* wurtzite aluminium nitride (P6₃mc), Sc–N complex (Sc_Al–Nᵢ), charge +1, spin 1, about Cs symmetry, nucleus: N with 1 N at 1.26 Å, 2 Al at 1.91 Å and 1 Sc at 2.44 Å, part of the defect, 1.26 Å from the atom with the most spin: DFT-HSE06 a_iso(¹⁴N) 8.59 MHz, ¹⁴N anisotropic hyperfine constant b (A∥ = a + 2b) -9.79 MHz, CQ(¹⁴N) -1.37 MHz, quadrupole asymmetry parameter 0.56, spin-up minus spin-down electron count in the atom's Voronoi cell 0.696 electrons, site-projected net spin of s character (PAW sphere) 0.014 electrons